Calculated properties

Q: What does ωB97X-D3(BJ) give for a reaction intermediate of Ga(CH₃)₃ + Al(C₂H₅)₃ → Ga(C₂H₅)(CH₃)₂ + Al(C₂H₅)₂(CH₃) (ligand exchange, gas phase) (spin singlet, original and newly formed bonds coexisting)?
A: The interatomic distance R(Ga-C) for the bond cleaved during the reaction is 2.20 Å, the gallium-carbon bond order from Mayer analysis for the bond that the reaction breaks is 0.51, the interatomic distance R(Al-C) for the bond cleaved during the reaction is 2.16 Å, the aluminum-carbon bond order from Mayer analysis for the bond that the reaction breaks is 0.54, the gallium–carbon distance for the bond that the reaction forms is 2.17 Å and the Ga-C Mayer bond order (bond formed by the reaction) is 0.51.

Q: What does rev-vdW-DF2 give for additional C adatom on Ir(111) already carrying 3.9 C atoms/nm² (1.03 nm² surface supercell) (remark: the search may have missed a lower arrangement of the layer)?
A: The d(C_ads–Ir_surf), shortest is 1.95 Å.

Task: estimate the DD-RSH-CAM result for P substituting for N in scandium aluminum nitride (ScAl₇N₈) (space group Cm) (ordered alloy, Wyckoff position 2a, coordinated by 4 Al at an average distance of 1.94 Å).
Answer: shortest P–Al bond length, q = 0 2.24 Å and Δr(P) from the lattice site, q = 0 0.03 Å

Q: What does RPBE//rev-vdW-DF2 give for the elementary step Al(CH₃)* → Al* + CH₃* on the (111) surface of rhodium (remark: this method puts whole depositions too far uphill)?
A: The energy of reaction with all species adsorbed separately is 1.11 eV.

Task: estimate the PBEsol + defect scattering theory result for off-center substitutional C at the Si site in palladium silicide (PdSi) (space group Pnma) (remark: not checked against measurements).
Answer: orientationally averaged specific residual resistivity (dilute limit) 26.0 μΩ cm per at.%

Task: estimate the transition-state theory on rev-vdW-DF2//r2SCAN+rVV10 result for the reaction Mo(CO)6 → Mo(CO)5* + CO at a full inhibitor layer of butanoic acid (bound by nPrCOOH + OH* → C4H7O2* + H2O; 3.4 per nm²) on amorphous SiO₂ with 4.1×10¹⁴ OH/cm² (1.45 nm² supercell, gas pressure 10 Pa) (remark: not checked against measurements; one patch of a glass that a learned potential made; the slab has a lower form; with estimated vibrations).
Answer: log10 k_fwd (k_fwd in s⁻¹, adsorbed reactant) at 250 °C -3.5

Task: estimate the binary-encounter-Bethe (BEB) theory on Hartree-Fock orbitals with an ωB97M-V threshold result for gaseous EtCOOH (name: propionic acid) (remark: not checked against measurements).
Answer: total electron-impact ionization cross section at 100 eV 9.61 Å², total electron-impact ionization cross section at 200 eV 8.05 Å², total electron-impact ionization cross section at 500 eV 4.93 Å² and total electron-impact ionization cross section at 1000 eV 3.04 Å²

Task: estimate the HSE06 on r2SCAN geometries result for an O atom (bonded to 2 In and 2 Zn; 2.44 Å from the defect) at interstitial H (charge -1; as H on metal; nearest metals Zn at 1.5 Å, In at 2.2 Å, Zn at 2.5 Å, In at 2.6 Å and Zn at 2.8 Å) in amorphous In-Zn-O with In:Zn = 1:2 (remark: such values missed their lab check; a learned potential made the glass; usually not the lowest form at this charge; includes a lasting rearrangement of the glass).
Answer: ¹⁷O NMR quadrupolar coupling parameter C_Q -2.67 MHz

Q: What does DFT-r2SCAN give for fcc Cu Σ7 (321)[1̄11] symmetrical tilt boundary containing Mg (one Cu atom replaced by solute per 0.96 nm² of GB, 2.1 Å from the boundary plane) (remark: this method missed its lab check)?
A: The segregation energy relative to a substitutional site in bulk Cu (negative = favorable segregation) is -0.23 eV.

Task: estimate the RPBE//r2SCAN+rVV10 result for the etch step (*Ge)2(*SiH)GeH + HF(g) + H2O(g) → (*Ge)2(*SiH)GeF + H2(g) + H2O(g) (HF replacing H, with H2O as the proton's relay) on Si₀.₅Ge₀.₅(100)-2×1 capped with one H per dimer atom (surface unit cell of 1.22 nm²) (remark: not checked against measurements; one random arrangement of the alloy).
Answer: E_coads of both molecules before reaction (negative if bound) 0.04 eV, energy of reaction between the separated reactants and the separated products -0.32 eV, reaction energy from the separated reactants to the adsorbed products, before desorption -0.30 eV and total desorption energy of both gaseous products -0.01 eV

Task: estimate the PBE0-D3(BJ)//ωB97X-D3(BJ) result for the gas-phase dissociative electron attachment e⁻ + Co(NMe2)2 → Co(NMe2)⁻ + NMe2 (remark: not checked against measurements).
Answer: thermodynamic threshold energy at 0 K 2.01 eV

Q: What does PBE0-D3(BJ)/SMD//B3LYP-D4 give for the aqueous reaction HF + Si(OH)3(OSiF2(OSi(OH)3)) → Si(OH)4 + Si(OH)3(OSiF3) (in pure water, 1 M undissociated molecules, continuum solvation only) (remark: checked against only a few measurements; the continuum hydrates HF too weakly)?
A: The reaction free energy at 25 °C is -13.8 kJ mol⁻¹.